r2SCAN gives Zn3MgO (zinc magnesium oxide) [Pm-3m, #221] a computed band gap of 0.00 eV.

r2SCAN gives MnCu4S5 (manganese copper sulfide) [I-4, #82] (biaxially strained by +2% in the (001) plane, cell otherwise fixed) a density of states within about 0.2 eV of the Fermi level of 0.528 states/eV per atom, a spin polarisation near the Fermi level of 37.82 % and a largest spin moment on one atom of 2.703 μB.

HSE12 predicts that V2Pt2Se5Te3 [P3m1] has a net magnetic moment of 0.19 μB per atom.

PBEsol gives LaRuOsSi2 (lanthanum ruthenium osmium silicide) [I-4m2, #119] a formation energy of -0.80 eV per atom.

PBEsol gives the Fe-Al compound Fe5Al6 [Immm, #71] (+0.5% isotropic strain within the (010) plane) a longest distance from Al to its first shell of neighbours of 3.140 Å and a strain normal to the (010) plane of -0.501 %.

PBEsol gives Ti2Rh2Co2ZnAl [Fmm2, #42] a formation energy of -0.63 eV per atom.

SevenNet-l3i5 (machine-learned potential) predicts that the Au-Cu compound Au7Cu [I4/mmm, #139] has a formation energy of -0.01 eV per atom.

PBEsol predicts that the Cr-Ag compound CrAg4 [P-1, #2] has a volume of 16.4 Å³ per atom.